| crystal | case | functional | remark | transition-state cell volume normalised by the number of cation sites [Å^3] | calculated band-gap energy (at the transition state) [eV] |
|---|---|---|---|---|---|
| Hf0.5Zr0.5O2 (polar orthorhombic Pca2₁) doped with Ba on 3.12% of the cation sublattice and charge-balanced by vacancies on 1.56% of O sites | (111) film at +1% biaxial strain, one quasi-random Zr16Hf15BaO63 cell, uniform polarization reversal with the polar and spacer layers swapping roles | r2SCAN+rVV10 | the band's highest image may be no saddle; another path to the same state is lower | 35.66 | 4.40 |